- YTiGe [P4/nmm, No. 129], +2.4% equibiaxial strain in (001), other strain components zero: LDA calculated band gap 0.0 eV
- rock-salt CaS [Fm-3m, No. 225], under 0.5 GPa: WC calculated smallest direct gap 3.474 eV [lab value: CaS (NaCl structure, Fm-3m) at ambient pressure: smallest direct gap 5.34 eV (2 K, at X)]
- PtZnO2 [P4/nmm]: rev-vdW-DF2 (remark: doubtful) electron effective mass 0.20 m_e
- Mn2STe [R-3m, No. 166], -2.4% strain applied along the [0001] axis: PBEsol lattice constant a 3.735 Å, lattice constant c 17.61 Å, density 6.311 g/cm³, mean distance to the nearest neighbour 2.518 Å, shortest distance from Te to its first shell of neighbours 2.852 Å, longest distance from Te to its first shell of neighbours 2.852 Å